Simulation summary

KMo<sub>2</sub>F<sub>7</sub> (Fm-3m) / HSE06 hybrid DFT / computed least direct gap 3.16 eV / density 4.40 g/cm³
cesium tin fluoride (P2<sub>1</sub>3) / r2SCAN+rVV10 / computed least direct gap 4.77 eV
CsKSe (Imma) / DFT (PBE) / computed least direct gap 1.11 eV
Cu<sub>2</sub>AsP<sub>3</sub> (P-1) / HSE06 hybrid DFT / computed least direct gap 1.48 eV
CaBe(CO3)2 (Ibam) / HSE06 hybrid DFT / computed least direct gap 6.99 eV / density 2.68 g/cm³ / energy above competing phases 25 meV/atom
LiCd(OH)<sub>3</sub> (R3c) / HSE06 hybrid DFT / computed least direct gap 4.09 eV
Li<sub>6</sub>OF<sub>4</sub> (R-3m) / r2SCAN+rVV10 / computed least direct gap 5.52 eV
TaBr<sub>4</sub>F (I4/m) / r2SCAN+rVV10 / computed least direct gap 2.20 eV
RbAuCl<sub>3</sub> (I4/mmm) / DFT (PBE) / computed least direct gap 0.74 eV
Ba2NbMoO6 (P42/mmc) / r2SCAN+U / computed least direct gap 0.19 eV
Cd<sub>2</sub>Al<sub>2</sub>Te<sub>5</sub> (P1) / HSE06 hybrid DFT / computed least direct gap 2.36 eV
BaGaH<sub>4</sub> (C2/m) / HSE06 hybrid DFT / computed least direct gap 3.52 eV / density 3.82 g/cm³ / energy above competing phases 14 meV/atom
Be3Ga2B2S9 (P1) / HSE06 hybrid DFT / computed least direct gap 3.55 eV
Rb2PbCl6 (Fm-3m) / r2SCAN meta-GGA / computed least direct gap 1.58 eV / computed band gap with spin-orbit coupling 1.58 eV
NaV<sub>2</sub>O<sub>5</sub>F (I2<sub>1</sub>2<sub>1</sub>2<sub>1</sub>) / HSE06 hybrid DFT / computed least direct gap 3.15 eV
Cs<sub>3</sub>BaBr<sub>5</sub> (C2/c) / HSE06 hybrid DFT / computed least direct gap 5.45 eV
LiRhSnO<sub>4</sub> (Imma) / HSE06 hybrid DFT / computed least direct gap 3.40 eV
ZnFe2Se4 (I-4) / HSE06 hybrid DFT / computed least direct gap 1.99 eV / density 4.78 g/cm³
orthorhombic lithium iron(II) chloride (Imma) / r2SCAN+U / computed least direct gap 3.40 eV
Li2HgSc2Te5 (R3m) / HSE06 hybrid DFT / computed least direct gap 1.58 eV
La<sub>2</sub>SbO<sub>2</sub> (Ibam) / DFT (PBE) / computed least direct gap 0.72 eV
Sr<sub>3</sub>CaSiI<sub>4</sub> (C2/m) / HSE06 hybrid DFT / computed least direct gap 0.88 eV
RbSnAs (P63mc) / HSE06 hybrid DFT / computed least direct gap 0.71 eV
K2Lu2GeSe5 (R3m) / HSE06 hybrid DFT / computed least direct gap 2.73 eV